Task: estimate the HISS result for C occupying one Si site near the interface between (1-100)-oriented 4H-SiC and its SiO$_{2}$ overlayer (3-C, 1-O bonded site in 4H-SiC, 1.3 Å from interface 2) (remark: one site in one model; the same calculation in HSE06 missed its lab check).
Answer: effective correlation energy U (charge 0) 4.29 eV and effective correlation energy U (charge -1) -0.30 eV